Task: estimate the PBEsol + non-self-consistent spin-orbit coupling on rescaled r2SCAN geometries result for a free-standing 0.55 nm diameter [110] nanowire of Mo2N in I41/amd (12 atoms per repeat, as Mo8N4, 300 K, current along the wire) (remark: not checked against measurements; partly reconstructed from the ideal cut; functionals differ widely on its moments; its moments gain little, and may vanish with more k-points).
Answer: ballistic conductance (Fermi level shifted by -0.2 eV) 0.915 G₀, ballistic conductance (Fermi level shifted by -0.1 eV) 1.47 G₀, ballistic conductance (Fermi level shifted by +0.1 eV) 1.07 G₀ and ballistic conductance (Fermi level shifted by +0.2 eV) 0.789 G₀

Q: What does r2SCAN+rVV10 give for the reaction H2 → H* + H* (dissociative adsorption) on Mo(110) with an ordered (2×1) O adlayer in triply coordinated sites at θ = 1/2 (surface supercell of 1.12 nm²) (remark: not checked against measurements)?
A: The adsorption energy before reaction (negative if bound) is -0.11 eV and the reaction energy (from the separated reactants to the product) is -0.94 eV.

Q: What does PBEsol on r2SCAN geometries give for copper diffusion by exchange with a vacancy in ZrN in Fm-3m, no. 225 (substituting for N, as a complex with a vacant N site) (remark: not checked against measurements; activation energies built on it missed their lab check)?
A: The migration barrier (in all three dimensions) is 3.06 eV and the top of the highest hop in which the guest moves (above the lowest guest-vacancy pair) is 2.87 eV.

Task: estimate the r2SCAN+rVV10 result for 1,2,4-triazole adsorbed on Si(100)-(2×1), with one OH and one H on each dimer, and every OH on the same side of the row (molecularly adsorbed at 0.85 per nm²) (remark: not checked against measurements).
Answer: adsorption energy (negative if bound) -0.83 eV

Task: estimate the r2SCAN+rVV10//rev-vdW-DF2 result for the reaction RuOF4(g) + 2 HCHO(g) → Ru(s) + CO2(g) + CO(g) + 4 HF(g) (remark: this method missed its lab check, putting depositions too far uphill).
Answer: electronic reaction energy -4.70 eV, reaction free energy with each gas at 1 bar (200 °C) -6.57 eV, reaction free energy with each gas at 1 bar (300 °C) -6.96 eV and reaction free energy with each gas at 1 bar (400 °C) -7.34 eV

Q: What does ωB97M-V/SMD//B3LYP-D4 give for Si(OSiH3)3–CH3 + HF2⁻(aq) (Si–C cleavage, low-k SiCOH cluster model) (plus 3 explicit H2O, etchant conc. 1 M, proceeding associatively) (remark: this method missed its lab check; the change with temperature is unreliable)?
A: The Gibbs energy barrier at 80 °C (largest rise from the reactants or any minimum reached first) is 169.8 kJ/mol and the log10 of the Eyring rate per bond in s⁻¹ (80 °C, 1 mol/L of etchant) is -12.3.

Task: estimate the transition-state theory on rev-vdW-DF2//r2SCAN+rVV10 result for the reaction [C6H6N]* + MoCl5 → Cl* + [C6H6N]MoCl4 at a full inhibitor layer of aniline (bound by aniline + OH* → C6H6N* + H2O; 2.7 per nm²) on a-TiO2 with an OH site density of 4.1 sites/nm² (lateral cell area 1.46 nm², under 10 Pa of gas) (remark: not checked against measurements; from a constrained structure, not a true saddle; in the adsorbed product the ligand only bridges to the surface; one patch of a glass that a learned potential made; the products lie above the transition state; with estimated vibrations).
Answer: log10 of the reverse rate constant in s⁻¹ (400 °C) 11.7

Q: What does transition-state theory on optB88-vdW//r2SCAN+rVV10 give for the reaction [CH3O]* + Hf(NMe2)4 → NMe2* + [CH3O]Hf(NMe2)3 (Hf(NMe2)4 = tetrakis(dimethylamido)hafnium) at a full inhibitor layer of trimethoxy(propyl)silane (bound by Si(nPr)(OMe)3 → SiC5H13O2* + CH3O*; 1.7 per nm²) on TiN (100), bare (lateral cell area 1.78 nm², under 10 Pa of gas) (remark: not checked against measurements; an unconfirmed saddle; its electronic state is in doubt; with estimated vibrations)?
A: The Arrhenius activation energy of the reaction from the adsorbed state (250 °C) is 1.03 eV and the log10 of the rate constant of the reaction from the adsorbed state in s⁻¹ (250 °C) is -2.1.

Task: estimate the r2SCAN on r2SCAN+rVV10 geometries result for a surface Ir atom (bonded to 9 Ir, and to Si of the adsorbate; 0.1 Å above the adsorbate-free surface's top heavy atom; one of 2 alike) beside reacted SiH2I2 (split into SiH (on Ir), H (on Ir) and 2 × I (on Ir)) on bare (111)-oriented iridium surface (coverage 0.98 × 10¹⁴ cm⁻²) (remark: other products may be lower).
Answer: Bader charge of Ir (ground state) -0.48 e, Bader charge of Ir (with the core hole, counting its charge) -0.59 e and range of the initial-state Ir 4f7/2 shifts over the like atoms (highest less lowest) 0.09 eV

Task: estimate the r2SCAN-D4//ωB97X-D3(BJ) result for the gas-phase dissociation Ti(OMe)4 → Ti(OMe)3 + OCH3 (remark: not checked against measurements).
Answer: bond dissociation energy at 0 K 4.05 eV

Q: What does RPBE//r2SCAN+rVV10 give for the reaction FC6H4NH2 → C6H5FN* + H* (by N-H scission) on Cu (111), bare (supercell area of 0.88 nm²) (remark: not checked against measurements)?
A: The reaction energy (from the separated reactants to the adsorbed products, with the surface annealed) is 1.25 eV.

Task: estimate the HSE06-D3(BJ)//r2SCAN+rVV10 result for the reaction O-WCl4* + GeH4 → O-WHCl3* + GeH3Cl (ligand swap with a co-reactant; following O-H* + WCl5 → O-WCl4* + HCl; the grafted W is bonded to one O and one OH of the surface) on silanol-terminated SiO2(101) in the α-cristobalite structure, αOH = 4.9 OH/nm² (single silanols only) (surface supercell of 1.63 nm²) (remark: not checked against measurements).
Answer: activation barrier (from the adsorbed state) 0.94 eV, transition-state energy (relative to the separated reactants) 0.49 eV and reverse barrier (from the adsorbed products) 0.60 eV

Task: estimate the r2SCAN+rVV10 result for the reaction In (adatom) + Si (top layer) → In (top layer) + Si (adatom) (incorporation of an adatom) on clean silicon (001) 2×1 surface under an equibiaxial in-plane strain of −1.5% (surface supercell of 2.29 nm²).
Answer: mean length of the In atom's bonds to the host (as an adatom) 2.74 Å and mean length of the In atom's bonds to the host (in the top layer) 2.61 Å

Task: estimate the RPBE result for ScCu2 in I4/mmm, no. 139 (remark: not checked against measurements).
Answer: ballistic conductance per area (across the (001) plane) 0.480 ×10¹⁵ S/m², ballistic conductance per area (across the (100) plane) 0.519 ×10¹⁵ S/m², ballistic conductance per area (across the (110) plane) 0.557 ×10¹⁵ S/m², ballistic conductance per area (across the (101) plane) 0.528 ×10¹⁵ S/m², ballistic conductance per area (across the (111) plane) 0.551 ×10¹⁵ S/m² and ballistic conductance per area (mean over all planes) 0.529 ×10¹⁵ S/m²

Task: estimate the harmonic transition-state theory on RPBE//rev-vdW-DF2 result for CH3CCH* ⟶ CH2CCH* + H* at the Si-terminated (011) facet of IrSi (lattice constants b < a < c).
Answer: log10 of the forward rate constant in s⁻¹ (200 °C) 2.2, log10 of the forward rate constant in s⁻¹ (300 °C) 4.0, log10 of the forward rate constant in s⁻¹ (400 °C) 5.3, log10 of the backward rate constant in s⁻¹ (300 °C, per site at unit coverages) 9.6 and log10 of the reaction probability per collision from the gas (300 °C) -3.1

Q: What does RPBE//r2SCAN+rVV10 give for the etch step (*Ge)(*GeH)2GeH + HF(g) + H2O(g) → (*Ge)(*GeH)2GeF + H2(g) + H2O(g) (HF replacing H, with H2O as the proton's relay) on Ge(110) surface with each topmost Ge atom bonded to one H atom (in-plane cell area of 1.36 nm²) (remark: r2SCAN+rVV10 missed its lab check on barriers)?
A: The activation barrier (from the adsorbed state) is 1.75 eV, the transition-state energy (relative to the separated reactants) is 1.49 eV and the reverse barrier (from the adsorbed products) is 1.87 eV.